Crystal	Space group	Theory	ion-clamped dielectric constant (r²SCAN)
Ba$_{2}$ZnSe$_{3}$	Pnma, #62	r²SCAN	5.63
CdCN2	R3m	r²SCAN	3.36